| Formula | Case | Theory | Remark | Integrated IR absorption intensity per cell, polarised along the surface normal [km/mol] |
|---|---|---|---|---|
| (101)-oriented alpha-cristobalite SiO2 with 4.9 Q3 Si-OH surface sites per nm² | band of the O-H stretch of weakly hydrogen-bonded OH bonded to Si (the lower in wavenumber of 2 such; 2 modes per cell) at the reacting site before the step O-H* + SiPh(OMe)3 → O-SiPh(OMe)2* + MeOH, 1.6 nm² cell | rev-vdW-DF2 | not checked against measurements | 34 |